cubic Cu (100) on tetragonal CaHCl (001)
functional: r2SCAN+rVV10
shortest film–substrate distance: 2.68 Å
interface dipole barrier: 0.875 eV

hexagonal Nb3Te4 (10-10) on rhombohedral LaAlO3 (11-20), coincidence cell 2
functional: r2SCAN+rVV10
shortest film–substrate distance: 1.92 Å
interface dipole barrier: 0.471 eV

cubic VRh3 (110) on tetragonal BAsO4 (100)
functional: r2SCAN+rVV10
shortest film–substrate distance: 1.67 Å
interface dipole barrier: -1.77 eV

hexagonal Mg (10-10) on orthorhombic Ge2ON2 (010)
functional: r2SCAN+rVV10
shortest film–substrate distance: 2.04 Å
interface dipole barrier: -0.886 eV

cubic Au (111) on hexagonal Si3N4 (10-10)
functional: r2SCAN+rVV10
shortest film–substrate distance: 2.20 Å
interface dipole barrier: -1.46 eV

cubic Pd (110) on orthorhombic InPO4 (112)
functional: r2SCAN+rVV10
shortest film–substrate distance: 2.08 Å
interface dipole barrier: -1.27 eV

cubic Ca (110) on rhombohedral CaGa2As2 (11-20), coincidence cell 3
functional: r2SCAN+rVV10
shortest film–substrate distance: 2.76 Å
interface dipole barrier: -0.741 eV

tetragonal NbPd3 (001) on tetragonal PbBrF (001)
functional: r2SCAN+rVV10
shortest film–substrate distance: 2.74 Å
interface dipole barrier: 0.0835 eV